Computed values

Ba2 Br1 O3 Sc1 in #129 | r²SCAN | energy above the hull (EAH) 0.0 meV/atom | cohesive energy 5.78 eV per atom | ρ_calc 5.38 g cm⁻³